First-principles data

the gas-phase dissociation MoCl3(NEt2)⁻ → MoCl2(NEt2) + Cl⁻ by ωB97M-V//ωB97X-D3(BJ) (remark: not checked against measurements) => E_diss at 0 K 2.02 eV
the gas-phase dissociation SnH3(NiPr2)⁺ → SnH3⁺ + NiPr2 by ωB97M-V//ωB97X-D3(BJ) (remark: not checked against measurements) => E_diss at 0 K 2.93 eV
ZrCl(OH) + OH⁺ product channel in the gas-phase dissociation of ZrCl(OH)2⁺ by ωB97M-V//ωB97X-D3(BJ) (remark: not checked against measurements; a ground state's spin is unsure) => E_diss at 0 K 11.82 eV
TiCl3(CO)⁺ formation from gaseous TiCl4(CO)⁺ by neutral loss of Cl by ωB97M-V//ωB97X-D3(BJ) (remark: not checked against measurements) => E_diss at 0 K 0.97 eV
reaction AlFI⁺(g) → AlI(g) + F⁺(g) by ωB97M-V//ωB97X-D3(BJ) (remark: not checked against measurements) => E_diss at 0 K 14.26 eV
loss of NH2 from gas-phase VO(NH2)⁺ to form VO⁺ by ωB97M-V//ωB97X-D3(BJ) (remark: not checked against measurements) => E_diss at 0 K 3.12 eV
Ir(PF3)3⁺ formation from gaseous IrH(PF3)3⁺ by neutral loss of H by ωB97M-V//ωB97X-D3(BJ) (remark: not checked against measurements) => E_diss at 0 K 2.70 eV
OH⁻ + GeCl(OH)2 fragmentation channel of gas-phase GeCl(OH)3⁻ by ωB97M-V//ωB97X-D3(BJ) (remark: not checked against measurements) => E_diss at 0 K 3.47 eV
gas-phase dissociation WO2(OEt)2⁻ → WO(OEt)2 + O⁻ by ωB97M-V//ωB97X-D3(BJ) (remark: not checked against measurements) => E_diss at 0 K 6.25 eV
gas-phase dissociation GeCl4(NHMe2)⁺ (in loosely held pieces) → GeCl3(NHMe2)⁺ + Cl by ωB97M-V//ωB97X-D3(BJ) (remark: not checked against measurements) => E_diss at 0 K 1.23 eV
the gas-phase dissociation SnH(NH2)⁺ → Sn(NH2) + H⁺ by ωB97M-V//ωB97X-D3(BJ) (remark: not checked against measurements) => E_diss at 0 K 7.66 eV
the gas-phase dissociation AlMe(iBu)⁻ → Al(iBu) + CH3⁻ by ωB97M-V//ωB97X-D3(BJ) (remark: not checked against measurements) => E_diss at 0 K 2.82 eV
the gas-phase dissociation AsOF⁻ → AsO⁻ + F by ωB97M-V//ωB97X-D3(BJ) (remark: not checked against measurements) => E_diss at 0 K 4.85 eV
PF3 neutral loss (Ni(PF3)4⁻ → Ni(PF3)3⁻, gas phase) by ωB97M-V//ωB97X-D3(BJ) (remark: not checked against measurements) => E_diss at 0 K 0.40 eV
the gas-phase dissociation Hf(SiMe3)Cl3⁺ → Hf(SiMe3)Cl2⁺ (rearranged) + Cl by ωB97M-V//ωB97X-D3(BJ) (remark: not checked against measurements) => E_diss at 0 K 3.62 eV
gas-phase fragmentation of the BCl3⁻ anion to Cl⁻ and neutral BCl2 by ωB97M-V//ωB97X-D3(BJ) (remark: not checked against measurements) => E_diss at 0 K 1.99 eV
gas-phase dissociation WOCl4(NCMe)⁻ (in loosely held pieces) → WOCl3(NCMe)⁻ + Cl, NCMe: acetonitrile by ωB97M-V//ωB97X-D3(BJ) (remark: not checked against measurements; a ground state's spin is unsure) => E_diss at 0 K 4.16 eV
I⁺ formation from IO⁺ by O loss in the gas phase by ωB97M-V//ωB97X-D3(BJ) (remark: not checked against measurements) => E_diss at 0 K 2.69 eV
gas-phase dissociation mmp⁺ (rearranged) → CH3OCH2C(O)CH3 + CH3⁺, parent molecule: 1-methoxy-2-methyl-2-propoxyl radical by ωB97M-V//ωB97X-D3(BJ) (remark: not checked against measurements) => E_diss at 0 K 4.51 eV
the gas-phase dissociation C3F8⁻ (much stretched) → C2F5 + CF3⁻, parent molecule: octafluoropropane by ωB97M-V//ωB97X-D3(BJ) (remark: not checked against measurements; the ion is at best metastable) => E_diss at 0 K 2.05 eV
reaction CH3CHF⁺(g) → CH3CH(g) + F⁺(g), parent molecule: 1-fluoroethyl radical by ωB97M-V//ωB97X-D3(BJ) (remark: not checked against measurements; a ground state's spin is unsure) => E_diss at 0 K 14.91 eV
the gas-phase dissociation CoOBr⁺ (rearranged) → CoO⁺ + Br by ωB97M-V//ωB97X-D3(BJ) (remark: not checked against measurements; unsure, as CCSD(T) disagrees) => E_diss at 0 K 2.04 eV
gas-phase dissociation TaF5(thf)⁻ → TaF4(thf) + F⁻, thf: tetrahydrofuran by ωB97M-V//ωB97X-D3(BJ) (remark: not checked against measurements) => E_diss at 0 K 3.42 eV
gas-phase dissociation HfCl4(thf)⁺ → HfCl3(thf) + Cl⁺, thf: tetrahydrofuran by ωB97M-V//ωB97X-D3(BJ) (remark: not checked against measurements) => E_diss at 0 K 8.51 eV
gas-phase dissociation Ta(NMe2)4⁻ → Ta(NMe2)3 + NMe2⁻ by ωB97M-V//ωB97X-D3(BJ) (remark: not checked against measurements; the ion is at best metastable) => E_diss at 0 K 2.88 eV
gas-phase dissociation Hdmae⁺ → dmae⁺ (rearranged) + H, parent molecule: 2-dimethylaminoethanol, dmae: 2-dimethylaminoethoxyl radical by ωB97M-V//ωB97X-D3(BJ) (remark: not checked against measurements) => E_diss at 0 K 1.65 eV
gas-phase Au⁻ loss from Au(OH)⁻ with OH as the neutral fragment by ωB97M-V//ωB97X-D3(BJ) (remark: not checked against measurements; unsure, as CCSD(T) disagrees) => E_diss at 0 K 1.98 eV
the gas-phase dissociation RuF(CO)2⁻ → Ru(CO)2⁻ + F by ωB97M-V//ωB97X-D3(BJ) (remark: not checked against measurements; unsure, as CCSD(T) disagrees) => E_diss at 0 K 6.05 eV
ZnH + CF3⁺ product channel in the gas-phase dissociation of ZnH(CF3)⁺ by ωB97M-V//ωB97X-D3(BJ) (remark: not checked against measurements) => E_diss at 0 K 1.95 eV
gas-phase dissociation SiMe2(OSiH3)⁻ → SiMe(OSiH3)⁻ + CH3 by ωB97M-V//ωB97X-D3(BJ) (remark: not checked against measurements) => E_diss at 0 K 3.19 eV
the gas-phase dissociation SiMe2(SH)⁺ → SiMe(SH) + CH3⁺ by ωB97M-V//ωB97X-D3(BJ) (remark: not checked against measurements) => E_diss at 0 K 5.70 eV
removal of one neutral hydrogen atom from gaseous SiHFCl⁻ to leave SiFCl⁻ by ωB97M-V//ωB97X-D3(BJ) (remark: not checked against measurements) => E_diss at 0 K 3.20 eV